formula, system, theory, remark, result
[Al(H2O)6]^3+ + C4H5NO4^2- = [Al(C4H5NO4)(H2O)3]^+ + 3 H2O (aqueous), "ligand, in any protonation state: L-aspartate", PBE0-D3(BJ)/SMD//B3LYP-D4 with 12 explicit outer waters, the same calculation in ωB97M-V/SMD missed its lab check; the method's mean absolute error on like measurements is 2.2 log units, base-10 logarithm of the binding constant K at 25 °C 14.5
solution equilibrium [Sc(H2O)7]^3+ + HO2^- <=> [Sc(HO2)(H2O)5]^2+ + 2 H2O with water as the solvent, "ligand, in any protonation state: peroxide", LC-ωPBE-D3(BJ)/SMD//B3LYP-D4 with no outer waters, the same calculation in ωB97M-V/SMD missed its lab check; the method's mean absolute error on like measurements is 8.8 log units, base-10 logarithm of the binding constant K at 25 °C 24.0
aqueous-phase ligand substitution [Ca(H2O)9]²⁺ + H3SiO4⁻ → [Ca(H3SiO4)(H2O)6]⁺ + 3 H2O, "ligand, in any protonation state: silicate", PBE0-D3(BJ)/SMD//B3LYP-D4 with no outer waters, the same calculation in ωB97M-V/SMD missed its lab check; the method's mean absolute error on like measurements is 8.8 log units, base-10 logarithm of the binding constant K at 25 °C 10.9
aqueous complexation reaction [Co(H2O)6]3+ + C3H4N2 = [Co(C3H4N2)(H2O)5]3+ + H2O, "ligand, in any protonation state: pyrazole", ωB97M-V/C-PCM//B3LYP-D4 with no outer waters, the same calculation in ωB97M-V/SMD missed its lab check, base-10 logarithm of the binding constant K at 25 °C 10.3
aqueous equilibrium [Au(S2O3)(H2O)]⁻ + S2O3²⁻ ⇌ [Au(S2O3)2]³⁻ + H2O, "ligand, in any protonation state: thiosulfate", LC-ωPBE-D3(BJ)/SMD//B3LYP-D4 with no outer waters, the same calculation in ωB97M-V/SMD missed its lab check; the method's mean absolute error on like measurements is 8.8 log units, base-10 logarithm of the binding constant K at 25 °C 18.5
[Ru(H2O)6]^3+ + C5H7NO4^2- = [Ru(C5H8NO4)(OH)(H2O)3]^+ + 2 H2O (aqueous), "ligand, in any protonation state: L-glutamate", PBE0-D3(BJ)/SMD//B3LYP-D4 with no outer waters, the same calculation in ωB97M-V/SMD missed its lab check; the method's mean absolute error on like measurements is 8.8 log units, base-10 logarithm of the binding constant K at 25 °C 41.9
aqueous-phase ligand substitution [Ni(H2O)6]²⁺ + C6H12NO4⁻ → [Ni(C6H12NO4)(H2O)2]⁺ + 4 H2O, "ligand, in any protonation state: bicinate", PBE0-D3(BJ)/SMD//B3LYP-D4 with 12 explicit outer waters, the same calculation in ωB97M-V/SMD missed its lab check; the method's mean absolute error on like measurements is 2.2 log units, base-10 logarithm of the binding constant K at 25 °C 12.4
aqueous equilibrium [CuF3(H2O)3]⁻ + F⁻ ⇌ [CuF4(H2O)]²⁻ + 2 H2O, -, r2SCAN-D4/SMD//B3LYP-D4 with 12 explicit outer waters, the same calculation in ωB97M-V/SMD missed its lab check; the method's mean absolute error on like measurements is 1.9 log units, base-10 logarithm of the binding constant K at 25 °C -1.1
solution equilibrium [Ru(H2O)6]^3+ + C5H7O2^- <=> [Ru(C5H7O2)(H2O)4]^2+ + 2 H2O with water as the solvent, "ligand, in any protonation state: acetylacetonate", PBE0-D3(BJ)/SMD//B3LYP-D4 with no outer waters, the same calculation in ωB97M-V/SMD missed its lab check; the method's mean absolute error on like measurements is 8.8 log units, base-10 logarithm of the binding constant K at 25 °C 30.6
the aqueous equilibrium [Zn(H2O)6]²⁺ + C5H8NO2⁻ ⇌ [Zn(C5H8NO2)(H2O)4]⁺ + 2 H2O, "ligand, in any protonation state: L-prolinate", ωB97M-V/C-PCM//B3LYP-D4 with no outer waters, the same calculation in ωB97M-V/SMD missed its lab check, base-10 logarithm of the binding constant K at 25 °C 17.0
the aqueous equilibrium [Fe(H2O)6]³⁺ + C7H5N2⁻ ⇌ [Fe(C7H6N2)(OH)(H2O)4]²⁺ + H2O, "ligand, in any protonation state: benzimidazole", ωB97M-V/SMD//B3LYP-D4 with no outer waters, this method missed its lab check; the method's mean absolute error on like measurements is 8.1 log units, base-10 logarithm of the binding constant K at 25 °C 26.6; standard Gibbs free energy change for the reaction at 25 °C -151.7 kJ mol⁻¹
the aqueous equilibrium [Fe(C2H7NO)(H2O)5]³⁺ + C2H7NO ⇌ [Fe(C2H8NO)2(OH)2(H2O)2]³⁺ + H2O, "ligand, in any protonation state: ethanolamine", ωB97M-V/SMD//B3LYP-D4 with no outer waters, this method missed its lab check; the method's mean absolute error on like measurements is 8.1 log units, base-10 logarithm of the binding constant K at 25 °C 8.6; standard Gibbs free energy change for the reaction at 25 °C -49.1 kJ mol⁻¹